According to DFT (PBE), hexagonal intermetallic GdMgPd [P-62m, No. 189] has a shear modulus of elasticity of 20 GPa and a Young's modulus (Y) of 55 GPa.
According to DFT (PBE), SmNi3Ge2 [P6/mmm] has a shear modulus of elasticity of 55.2 GPa and a Young's modulus (Y) of 145 GPa.